- (11$\bar{2}$0) NaLiCl$_2$ surface [R$\bar{3}$m, #166], 11.3 Å thick: PBE+D3(BJ) (remark: doubtful: it includes the strain energy of another functional's geometry) surface energy 0.50 J/m²
- (010) SnPb$_2$SiCGe$_3$ surface [Amm2, #38], 16.6 Å thick: DFT-PBE (remark: doubtful: it includes the strain energy of another functional's geometry) surface energy 0.70 J/m²
- (010) ZrTiSi$_4$ surface [Amm2, #38], 7.2 Å thick: DFT-PBEsol (remark: doubtful: it includes the strain energy of another functional's geometry) surface energy 2.22 J/m²
- (11$\bar{2}$0) MgZn$_3$O$_4$ surface [P3m1, #156], 8.2 Å thick: PET-MAD-S 1.6 (machine-learned potential) surface energy 1.26 J/m²